When randomly placed Co atoms on Cu sites in copper dialuminide [No. 140] (11.9 per 100 lattice sites, or 36% of the Cu sites) is calculated with DFT (PBEsol), the density is 4.57 g/cm^3 and the relative volume difference from the pristine crystal with the same number of sites (uncertain by 0.5 percentage points or more) is -3.1 %.